When diffusion of the pair of substitutional Cu and a vacancy on Al sites along the Σ11 (113)[1-10] symmetric tilt grain boundary in L12 Al3Sc is calculated with RPBE (remark: not checked against measurements), the energy change on moving the defect from bulk Al3Sc to the boundary (negative if energetically favourable) is 0.17 eV.